Simulation summary

Formula & System & Functional & Remark & Si 2p binding energy shift with respect to the same atom without the defect [eV] & Initial-state component of the Si 2p CLS vs. the same atom in the defect-free cell [eV] & Final-state (screening) contribution to the Si 2p binding energy shift relative to the same atom in the defect-free structure [eV] \\
\hline
model structure 3 for the SiO2-on-Si(001) system & Si atom (bonded to 3 Si at 2.35 to 2.50 Å; 2.1 Å from the defect's centre; 3.7 Å into the Si from the interface) at a Si vacancy (charge 0; 4.8 Å into the Si from the interface) in a stack & PBEsol ΔSCF on HSE06 geometries & atoms' shifts narrowly missed their lab check; one small model of the interface; the frozen core made Si's shifts 12% too large in test molecules & 0.10 & 0.51 & -0.41 \\